DFT results

Calculations on a substitutional tantalum impurity at the aluminum site (Ta_{Al}) in cubic ruthenium aluminide (Pm-3m, no. 221) with r²SCAN + defect scattering theory (remark: not checked against measurements) yield a specific residual resistivity (dilute limit) of 3.86 μΩ cm per at.%. Calculations on substitutional osmium (Os_{Ta}) in cubic tantalum metal (Im-3m, no. 229) with PBEsol + defect scattering theory yield a specific residual resistivity (dilute limit) of 1.64 μΩ cm per at.%. Calculations on an aluminum monovacancy (V_{Al}) in tetragonal Ru2Al3 (I4/mmm, no. 139) (the 4e Al site) with PBEsol + defect scattering theory (remark: not checked against measurements) yield a direction-averaged residual resistivity per atomic percent in the dilute limit of 29.6 μΩ cm per at.%. Calculations on substitutional bismuth (Bi_{Mo}) in cubic molybdenum (Im-3m, no. 229) with r²SCAN + defect scattering theory yield a specific residual resistivity (dilute limit) of 7.47 μΩ cm per at.%.